Simulation summary

compound; system; functional; remark; ΔG°(25 °C) [kJ mol⁻¹]
aqueous conversion of [In(C7H6N2)(OH)(H2O)4]²⁺ (octahedral, singlet, ligand bound by 1 ring N, protonated at ring N) to [In(C7H6N2)(OH)(H2O)3]²⁺ (trigonal bipyramidal, singlet, ligand bound by 1 ring N, protonated at ring N); "balanced by liquid water; ligand, in any protonation state: benzimidazole"; ωB97M-V/SMD//B3LYP-D4 with no outer waters; not checked against measurements; 18.3
the aqueous conversion of [SnF(H2O)5]³⁺ (octahedral, singlet) to [SnF(H2O)6]³⁺ (capped trigonal prismatic, singlet); balanced by liquid water; r2SCAN-D4/SMD//B3LYP-D4 with no outer waters; not checked against measurements; 3.1
aqueous conversion of [Cu(C4H5NO4)(H2O)]⁻ (T-shaped, singlet, ligand bound by 1 amine N and 1 carboxyl O) to [Cu(C4H6NO4)(OH)]⁻ (linear, singlet, ligand bound by 1 amine N, protonated at carboxyl O); "balanced by liquid water; ligand, in any protonation state: L-aspartate"; ωB97M-V/SMD//B3LYP-D4 with no outer waters; not checked against measurements; 12.5
aqueous conversion of [Ga(C3H5NO2S)(H2O)3]⁺ (octahedral, singlet, ligand bound by 1 amine N, 1 carboxyl O and 1 thiol S) to [Ga(C3H6NO2S)(OH)(H2O)3]⁺ (octahedral, singlet, ligand bound by 1 amine N and 1 carboxyl O, protonated at thiol S); "balanced by liquid water; ligand, in any protonation state: L-cysteinate"; LC-ωPBE-D3(BJ)/SMD//B3LYP-D4 with no outer waters; not checked against measurements; 12.1
aqueous conversion of [Sc(OH)(H2O)5]²⁺ (octahedral, singlet) to [Sc(OH)(H2O)6]²⁺ (pentagonal bipyramidal, singlet); balanced by liquid water; r2SCAN-D4/SMD//B3LYP-D4 with no outer waters; not checked against measurements; 4.1
the aqueous conversion of [CeF3(H2O)5]⁺ (dodecahedral, singlet) to [CeF3(H2O)6]⁺ (tricapped trigonal prismatic, singlet); balanced by liquid water; r2SCAN-D4/SMD//B3LYP-D4 with no outer waters; not checked against measurements; 13.1
aqueous conversion of [CeCl(OH)(H2O)6]⁺ (dodecahedral, doublet) to [CeCl(OH)(H2O)5]⁺ (pentagonal bipyramidal, doublet); balanced by liquid water; ωB97M-V/SMD//B3LYP-D4 with no outer waters; not checked against measurements; 2.9
aqueous conversion of [MoF3(OH)(H2O)2] (distorted octahedral, triplet) to [MoF3(OH)(H2O)2] (octahedral, singlet); -; LC-ωPBE-D3(BJ)/SMD//B3LYP-D4 with no outer waters; not checked against measurements; 91.4
aqueous conversion of [As(HPO4)(OH)4]⁻ (trigonal bipyramidal, singlet, ligand bound by 1 phosphoryl O, protonated at phosphoryl O) to [AsO(H2PO4)(OH)3]⁻ (trigonal bipyramidal, singlet, ligand bound by 1 phosphoryl O, protonated at phosphoryl O ×2); "balanced by liquid water; ligand, in any protonation state: phosphate"; r2SCAN-D4/SMD//B3LYP-D4 with no outer waters; not checked against measurements; 8.5
aqueous conversion of [Ga(C6H4O2)(H2O)4]⁺ (octahedral, singlet, ligand bound by 2 phenolic O) to [Ga(C6H5O2)(OH)(H2O)4]⁺ (octahedral, singlet, ligand bound by 1 phenolic O, protonated at phenolic O); "balanced by liquid water; ligand, in any protonation state: catecholate"; ωB97M-V/SMD//B3LYP-D4 with no outer waters; not checked against measurements; 29.8
aqueous conversion of [RuF(OH)3(H2O)2] (octahedral, triplet) to [RuF(OH)3(H2O)] (trigonal bipyramidal, singlet); balanced by liquid water; ωB97M-V/SMD//B3LYP-D4 with no outer waters; not checked against measurements; 2.2
aqueous conversion of [Bi(C2O4)(H2O)6]⁺ (square antiprismatic, singlet, ligand bound by 2 carboxyl O) to [Bi(C2O4)(H2O)5]⁺ (pentagonal bipyramidal, singlet, ligand bound by 2 carboxyl O); "balanced by liquid water; ligand, in any protonation state: oxalate"; ωB97M-V/SMD//B3LYP-D4 with no outer waters; not checked against measurements; -4.6
aqueous conversion of [Mn(NH2OH)2(H2O)4]²⁺ (octahedral, sextet, ligand bound by 1 O on N and 1 amine N, protonated at O on N and amine N) to [Mn(NH2OH)2(H2O)4]²⁺ (octahedral, sextet, ligand bound by 2 O on N, protonated at amine N ×2); ligand, in any protonation state: hydroxylamine; PBE0-D3(BJ)/SMD//B3LYP-D4 with no outer waters; not checked against measurements; 10.4
aqueous conversion of [ZrCl(H2O)7]³⁺ (dodecahedral, singlet) to [ZrCl(H2O)6]³⁺ (capped trigonal prismatic, singlet); balanced by liquid water; ωB97M-V/SMD//B3LYP-D4 with no outer waters; not checked against measurements; 13.7
aqueous conversion of [In(C2H8N2)(OH)(H2O)3]²⁺ (octahedral, singlet, ligand bound by 2 amine N) to [In(C2H8N2)(OH)(H2O)2]²⁺ (trigonal bipyramidal, singlet, ligand bound by 2 amine N); "balanced by liquid water; ligand, in any protonation state: ethylenediamine"; LC-ωPBE-D3(BJ)/SMD//B3LYP-D4 with no outer waters; not checked against measurements; 16.4
aqueous conversion of [Ta(SO4)2(OH)(H2O)3] (dodecahedral, singlet, ligand bound by 4 sulfuryl O) to [Ta(HSO4)(SO4)(OH)2(H2O)2] (pentagonal bipyramidal, singlet, ligand bound by 3 sulfuryl O, protonated at sulfuryl O); "balanced by liquid water; ligand, in any protonation state: sulfate"; ωB97M-V/SMD//B3LYP-D4 with no outer waters; not checked against measurements; 7.5
aqueous conversion of [In(C2H3N3)(OH)(H2O)4]²⁺ (octahedral, singlet, ligand bound by 1 ring N, protonated at ring N) to [In(C2H3N3)(OH)(H2O)5]²⁺ (pentagonal bipyramidal, singlet, ligand bound by 1 ring N, protonated at ring N); "balanced by liquid water; ligand, in any protonation state: 1,2,4-triazole"; ωB97M-V/SMD//B3LYP-D4 with no outer waters; not checked against measurements; 6.3
the aqueous conversion of [Zr(NO2)(OH)3(H2O)2] (distorted octahedral, singlet, ligand bound by 1 O) to [Zr(NO2)(OH)3(H2O)3] (capped octahedral, singlet, ligand bound by 1 O); "balanced by liquid water; ligand, in any protonation state: nitrite"; r2SCAN-D4/SMD//B3LYP-D4 with no outer waters; not checked against measurements; 24.1
aqueous conversion of [SnF(H2O)3]⁺ (distorted seesaw, singlet) to [SnF(H2O)2]⁺ (trigonal pyramidal, singlet); balanced by liquid water; r2SCAN-D4/SMD//B3LYP-D4 with no outer waters; not checked against measurements; 6.3
the aqueous conversion of [Fe(C3H2O4)(OH)(H2O)3] (octahedral, sextet, ligand bound by 2 carboxyl O) to [Fe(C3H2O4)(OH)(H2O)2] (trigonal bipyramidal, sextet, ligand bound by 2 carboxyl O); "balanced by liquid water; ligand, in any protonation state: malonate"; LC-ωPBE-D3(BJ)/SMD//B3LYP-D4 with no outer waters; not checked against measurements; -3.3
aqueous conversion of [Sb(C5H7O2)(OH)2] (seesaw, singlet, ligand bound by 2 carbonyl O) to [Sb(C5H7O2)(OH)2(H2O)] (square pyramidal, singlet, ligand bound by 2 carbonyl O); "balanced by liquid water; ligand, in any protonation state: acetylacetonate"; PBE0-D3(BJ)/SMD//B3LYP-D4 with no outer waters; not checked against measurements; 14.7
aqueous conversion of [Cu(HSO4)(H2O)3] (tetrahedral, singlet, ligand bound by 1 sulfuryl O, protonated at sulfuryl O) to [Cu(HSO4)(H2O)2] (T-shaped, singlet, ligand bound by 1 sulfuryl O, protonated at sulfuryl O); "balanced by liquid water; ligand, in any protonation state: sulfate"; ωB97M-V/SMD//B3LYP-D4 with 12 explicit outer waters and a learned potential's vibrations; "not checked against measurements; unsure by about 10 kJ/mol; a species often fell apart among outer waters"; 11.0
aqueous conversion of [VO(O2)(OH)(H2O)3] (distorted pentagonal bipyramidal, singlet, ligand bound by 2 O) to [VO(O2)(OH)(H2O)2] (trigonal prismatic, singlet, ligand bound by 2 O); "balanced by liquid water; ligand, in any protonation state: peroxide"; r2SCAN-D4/SMD//B3LYP-D4 with no outer waters; not checked against measurements; -21.2
the aqueous conversion of [Zn(SO4)(OH)(H2O)4]⁻ (octahedral, singlet, ligand bound by 1 sulfuryl O) to [Zn(SO4)(OH)(H2O)2]⁻ (tetrahedral, singlet, ligand bound by 1 sulfuryl O); "balanced by liquid water; ligand, in any protonation state: sulfate"; r2SCAN-D4/SMD//B3LYP-D4 with no outer waters; not checked against measurements; -11.6